Simulation summary

We ran r²SCAN on Hf4TiMo [Amm2] (at 2 GPa) and found that its electronic density of states near the Fermi level (within about 0.2 eV) is 1.050 states/eV per atom.
We ran GGA-PBEsol on Sr₂HfPbO₆ [R3] and found that its Hill-averaged shear modulus GH is 45.55 GPa, its Young's modulus E in the Hill approximation is 122.8 GPa, its elastic stiffness constant C11 is 251.7 GPa, its elastic stiffness constant C12 is 120.9 GPa and its elastic stiffness constant C13 is 88.33 GPa.
When La₂Sc₄As₂S [Cm] is calculated with r²SCAN, the V/N is 24 Å³/atom.
When FeCo₄Ni₈ [C2/m] (under 8 GPa pressure) is calculated with HISS, the electronic density of states near the Fermi level (within about 0.4 eV) is 0.291 states/eV per atom, the spin polarisation of the electronic states near the Fermi level is -34.20 % and the maximum spin magnetic moment on a single atom is 3.337 μ_B.
When BaCoO₂H [P4/mmm] is calculated with WC, the net magnetization is 0.4 μB per atom.
When Ta₃SBr₇ [Cm] (uniaxial strain ε = -1.5% along [010]) is calculated with r²SCAN+D3(BJ), the optical reflectance for 589 nm light is 23.30 %, the refractive index n (λ = 589 nm) is 2.863, the Im(ñ) at 589 nm is 0.086, the refractive index n (λ = 193 nm) is 2.555 and the Im(ñ) at 193 nm is 1.166.
We ran TASK on Ca₃Hf₂Se₇ [I4/mmm] and found that its theoretical minimum direct band gap is 1.357 eV.
We ran GGA-PBEsol on CaZnSi [P6₃/mmc] (ε_biax = -2.25% in the (0001) plane) and found that its V/N is 20 Å³/atom.
We ran HSE on alpha-B ([112̄0] axis strained by +1.6%, remaining dimensions unchanged) and found that its mean distance to the closest neighbouring atom is 1.721 Å, its shortest center-to-vertex distance in the B coordination polyhedron is 1.667 Å and its maximum first-shell B–neighbour separation r_max is 2.058 Å.
When CuAl₈ [I4/mmm] is calculated with PET-OMat-S (machine-learned potential), the V/N is 16 Å³/atom.
When AgAuNiSn [P3m1] (under 5 GPa pressure) is calculated with AM05, the V/N is 16 Å³/atom.
When Zr6InSi [P-6m2] is calculated with GGA-PBEsol, the optical reflectance for 589 nm light is 56.98 %, the refractive index n (λ = 589 nm) is 3.146, the Im(ñ) at 589 nm is 3.473, the refractive index n (λ = 193 nm) is 1.372 and the Im(ñ) at 193 nm is 2.465.
We ran OFR2 on ScHf₂Fe₉ [R3̄m] and found that its net magnetization is 1.4 μB per atom.
When PuAl₂ [Cmmm] is calculated with MS1, the net magnetization is 0.0 μB per atom.
When Ni₄Cu₃Zn [I4/mmm] is calculated with r²SCAN, the E_f is 0.0 eV per atom.
When FeCoAl₂ [P4/mmm] is calculated with SevenNet-0 (machine-learned potential), the compression modulus is 194 GPa.